DFT results

Q: What does r2SCAN meta-GGA give for the (31-1) surface of Ho5CuS4 [C2/m]?
A: The E_vac − E_F is 2.8 eV.

Task: estimate the r2SCAN meta-GGA result for the (010) surface of Sc3Ir2Ge3 [Cmcm].
Answer: E_vac − E_F 3.5 eV